Calculated properties

According to r²SCAN, TaCrP4 (Cm) has a product of resistivity and electron mean free path along the least favourable axis of 76.4 ×10⁻¹⁶ Ω m². According to r2SCAN+U, K4HgPu3O12 (P-1) has a heat of formation of -2.29 eV per atom.